| formula | symmetry | method | result |
|---|---|---|---|
| BiMg2ScO6 | R3, #146 | HSE | calculated energy band gap 3.6 eV |
| Ti3TaN4 | Pm-3m | r²SCAN | Ti 3d electron count per atom (filled states) 2.5; DOS-weighted average of E − EF over occupied Ti 3d states -3.92 eV; Ta 5d electron count per atom (filled states) 3.2; DOS-weighted average of E − EF over occupied Ta 5d states -5.22 eV; N 2p electron count per atom (filled states) 4.2; DOS-weighted average of E − EF over occupied N 2p states -5.99 eV |